Computed values

compound; symmetry; case; method; outer atoms move out from slab middle (Ga) [Å]
(1 1 0)-oriented La2CoGa6 surface; #225; top layer 2 Ga, then La2CoGa2; DFT-r2SCAN; -0.11